Computed values

1. PbWO4 [Cmc21]: r²SCANh net magnetic moment μ 0.00 μ_B/atom
2. K4O7P2 [C2]: r²SCAN net magnetic moment μ 0.00 μ_B/atom
3. LiCa3RuO6 [R-3c]: r²SCAN net magnetic moment μ 0.00 μ_B/atom
4. Mn3CoNi3Sn [Pmm2]: PBE net magnetic moment μ 1.71 μ_B/atom
5. AuLiS2 [P42/mmc]: r²SCAN net magnetic moment μ 0.00 μ_B/atom
6. AsCuY [Pnma]: r²SCAN net magnetic moment μ 0.00 μ_B/atom
7. BeF4LiNa [P63]: r²SCAN net magnetic moment μ 0.00 μ_B/atom
8. ZrMoGe [I4/mmm]: r²SCAN net magnetic moment μ 0.00 μ_B/atom